HSE06 predicts that monoclinic Ta₆Te (C2/c) has an average volume per atom of 19.5 Å3/atom. MACE-MPA-0 (machine-learned potential) gives Rb2SiSb2 (Ibam) (+1% biaxial strain in the (010) plane) an average volume per atom of 40.2 Å3/atom. SG4 predicts that rhombohedral InNi₈Ca₃ (R3m) (at 10 GPa) has an average volume per atom of 13.4 Å3/atom. rVV10 gives Cu2RhF6 (R-3) an average volume per atom of 13.6 Å3/atom. HSE06 gives tetragonal Ag₈Ge (I4/mmm) an average volume per atom of 17.7 Å3/atom. SevenNet-l3i5 (machine-learned potential) gives TiPtO4 (Immm) an average volume per atom of 11.1 Å3/atom. MACE-MPA-0 (machine-learned potential) predicts that monoclinic NiCo₄Rh₃ (Pm) has an average volume per atom of 12.5 Å3/atom. r²SCAN+D3(BJ) gives GaAlSe2 (P-6m2) (-1% biaxial strain in the (0001) plane) an average volume per atom of 24.3 Å3/atom.